Computed values

At the MACE-MPA-0 (machine-learned potential) level, rhombohedral AgAuMgBa (space group R3m) shows a formation enthalpy of -0.47 eV atom⁻¹.
In the lab, Ta2C (cph metal sublattice) shows a formation enthalpy of -210 kJ/mol (298 K). At the r2SCAN+SOC level, cubic tantalum hemicarbide (space group Fd-3m) shows a formation enthalpy of -0.56 eV atom⁻¹.
At the OFR2 level, InGa3AsSb3 (space group R3m) (remark: doubtful: it includes the strain energy of another functional's geometry) shows a formation enthalpy of -0.18 eV atom⁻¹.
According to PET-OMat-S (machine-learned potential), triclinic Ga<sub>2</sub>HgSeTe<sub>3</sub> (space group P1) has a formation enthalpy of -0.35 eV atom⁻¹.
According to SCAN, tetragonal GaCu<sub>2</sub>BTe<sub>4</sub> (space group I-4) (remark: doubtful: it includes the strain energy of another functional's geometry) has a formation enthalpy of -0.08 eV atom⁻¹.
According to HSE06, tetragonal SnPt<sub>2</sub>AgSr (space group I-4m2) (remark: doubtful: it includes the strain energy of another functional's geometry) has a formation enthalpy of -0.61 eV atom⁻¹.
According to AM05, orthorhombic GaCuV<sub>4</sub> (space group Cmmm) (remark: doubtful: it includes the strain energy of another functional's geometry) has a formation enthalpy of -0.01 eV atom⁻¹.
At the WC level, defect chalcopyrite CdAl2S4 (space group I-4) (remark: doubtful: it includes the strain energy of another functional's geometry) shows a formation enthalpy of -0.98 eV atom⁻¹.
At the HSE06 level, trigonal BiCdLiF<sub>6</sub> (space group P3) (remark: doubtful: it includes the strain energy of another functional's geometry) shows a formation enthalpy of -2.52 eV atom⁻¹.
At the MACE-MPA-0+D3(BJ) (machine-learned potential) level, PbAlBHfSe6 (space group R3) shows a formation enthalpy of -0.61 eV atom⁻¹.
At the optB88-vdW level, Li2TiSe3 (space group Imm2) shows a formation enthalpy of -1.17 eV atom⁻¹.
According to LDA, In2LiAsS2 (space group I-4m2) (remark: doubtful: it includes the strain energy of another functional's geometry) has a formation enthalpy of -0.72 eV atom⁻¹.
At the r2SCAN+SOC level, ScMoC2 (space group P63/mmc) shows a formation enthalpy of -0.52 eV atom⁻¹.
At the r2SCAN level, orthorhombic Be<sub>4</sub>MgS<sub>2</sub>Se<sub>3</sub> (space group Imm2) shows a formation enthalpy of -1.10 eV atom⁻¹.
At the rMS-RPBEl level, Ga4AlSb5 (space group R3m) (remark: doubtful: it includes the strain energy of another functional's geometry) shows a formation enthalpy of -0.15 eV atom⁻¹.
According to PBEsol, monoclinic CuAg<sub>2</sub>SiSSe<sub>3</sub> (space group Cm) has a formation enthalpy of -0.23 eV atom⁻¹.